Computed values

1. amorphous oxide of In and Zn in the atomic ratio 2:1, In atom (with a share of the trapped electrons; neighbours O at 2.12, 2.15, 2.18 and 2.20 Å; nearest metal In at 2.77 Å; 4.55 Å from the defect) at interstitial H (charge -1; as a hydroxyl; nearest metals In at 2.5 Å, Zn at 2.5 Å, In at 2.6 Å, In at 2.7 Å and In at 3.0 Å): r²SCAN (remark: a learned potential made the glass; it may ionize in a larger cell; metals trap two of the electrons, and in HSE06 such forms are almost never as stable as charge +1) increase in s-electron count within the atomic sphere relative to the same atom without the defect 0.10
2. GaAs (F-43m), ordered alloy with Si on 1 of 8 Ga sites, neutral Ga7SiAs8 cell of symmetry F-43m, in shear on (111) along [11-2], other stresses relaxed: r²SCAN shear stress (true) at 42% applied shear strain 5.71 GPa, shear stress (true) at 43.8% applied shear strain 5.73 GPa, shear stress (true) at 44.6% applied shear strain 5.69 GPa
3. β-phase Si$_3$N$_4$ (0001) surface with areal densities of 6.0 NH$_2$/nm² and 6.0 NH/nm², band of the Si-N stretch of NH2 bonded to Si (2 modes per cell) at the reacting site before the step N-HfCl(NH2)2* + NH3 → N-Hf(NH2)3* + HCl (earlier: HfCl4 binds at N-H and loses Cl as HCl, then NH3 replaces the grafted group's Cl with NH2, releasing HCl (twice)), supercell cross-section 1.5 nm²: GGA-PBEsol d$_{avg}$ of the bonds involved in the stretching mode 1.737 Å
4. Al(CH3CH(CH2)CH3)2(EtCp) adsorbed on Al-terminated NiAl(100): r2SCAN+rVV10//rev-vdW-DF2 (remark: the same calculation in rev-vdW-DF2 missed its lab check; a bond is so stretched that an adsorbate may be little more than its pieces; an adsorbate's ring lies on the surface, and has nearly left its metal; some starts fell apart, so it may be short-lived) ΔE$_{ads}$ (negative for stable adsorption) -2.96 eV, formation energy relative to Al(s), CH$_4$(g) and H$_2$(g) 10.59 eV
5. aqueous cleavage of the Si-N bond of SiCl(OH)2-NHSiH3 (a cluster model of nitride with leftover Cl) by HF with HCl, with 3 extra water molecules treated explicitly, 1 mol L⁻¹ preassembled etchant, via an associative pathway: LC-ωPBE-D3(BJ)/SMD//B3LYP-D4 (remark: this method missed its lab check) Gibbs free energy of the reactant complex relative to the separated reactants at 25 °C 16.4 kJ mol⁻¹, G$_{rel}$ of the 1st TS (forming Si–F bond, 25 °C, zero at separated reactants) 43.7 kJ mol⁻¹, free energy of the adduct intermediate relative to the isolated reactants at 25 °C -20.1 kJ mol⁻¹, free energy of the second transition state (Si–N bond breaking) relative to the isolated reactants at 25 °C 5.1 kJ mol⁻¹, G(product complex) − G(separated reactants) at 25 °C -60.9 kJ mol⁻¹
6. orthorhombic silicon carbodiimide nitride (#41), lanthanum replacing silicon: DD-RSH-CAM (remark: the carriers may be the host's own; less sure for a partly filled d or f shell; this method missed its lab check) acceptor level (0/1-) above E$_v$ 2.12 eV, acceptor level (0/1-) below E$_c$ 5.33 eV
7. α-Ga2O3 (R-3c) with Sn on 6.25% of the Ga sites (2.6×10²¹ cm⁻³), periodic array of neutral dopants, at the undoped r2SCAN lattice, no spin-orbit coupling: HSE06 on r2SCAN geometries (remark: not checked against measurements) Fermi energy measured from the bottom of the conduction band for rigid filling of the undoped host bands with as many electrons 1.841 eV, electronic density of states at E$_F$ from the undoped band structure, rigidly filled with the same number of conduction electrons 2.9e+21 per eV per cm³
8. the aqueous cleavage of the Zr-O bond of ZrF3-OZr(OH)3 (a cluster model of ZrO2) by HF2⁻, 3 further explicit waters, etchant at 1 mol/L, a path on which the metal first binds the new group: r2SCAN-D4/SMD//B3LYP-D4 (remark: this method missed its lab check; includes the metal's uptake of water; the metal may hold too few waters; forms with a further bridge, which can be much lower, were left out) Gibbs energy of the second transition state relative to the separated reactants, Zr–F forms and Zr–O breaks, 25 °C -103.2 kJ mol⁻¹
9. c-indium oxide, magnesium replacing indium paired with germanium replacing indium, Q = 0 e, one In site with CN = 6, d(In–O) = 2.18 Å, the other with CN = 6, d(In–O) = 2.13–2.23 Å: r²SCAN (remark: such values missed their lab check, which had only other elements) average change in indium 3d binding energy from its perfect-crystal value for 2 atoms 2.8 Å from the defect center (initial-state approximation) 0.03 eV, defect-induced change in the 3d binding energy of one indium atom 3.9 Å from the center of the defect (initial-state model, relative to the perfect crystal) -0.08 eV, defect-induced change in the 3d binding energy of one indium atom 4.5 Å from the center of the defect (initial-state model, relative to the perfect crystal) -0.14 eV
10. dissociation of adsorbed CH$_3$O into adsorbed CH$_3$ and O on Mo/Si-terminated tetragonal MoSi$_2$(110): r2SCAN+rVV10//rev-vdW-DF2 (remark: the same calculation in rev-vdW-DF2 missed its lab check) activation energy from the adsorbed reactant 1.29 eV
11. wurtzite-structure CdS (P6₃mc) with an I concentration of 1.2×10²¹ cm⁻³, i.e. 6.25% of the S replaced, non-SOC calculation, ordered array of charge-neutral dopants, undoped r2SCAN+rVV10 cell parameters: HSE06 on r2SCAN geometries (remark: not checked against measurements) dopant-induced VB edge shift (host-core reference) -0.037 eV, remaining spectral weight at the top of the valence band 91 %, I contribution to the valence band maximum 1.6 %, energy shift of the bottom of the conduction band on doping, with the cores of the host atoms lined up -0.182 eV, CBM spectral weight 95 %, iodine character of the conduction band edge 1.4 %
12. the gas-phase dissociation VH(OEt)3⁺ (rearranged) → VH(OEt)2 + OEt⁺ (rearranged): ωB97M-V//ωB97X-D3(BJ) (remark: not checked against measurements) D(0 K) 3.39 eV